According to MACE-MPA-0+D3(BJ) (machine-learned potential), Rb2CuAuO4 (Amm2) (remark: without LO-TO splitting) has a top zone-centre optical mode of 604 cm-1.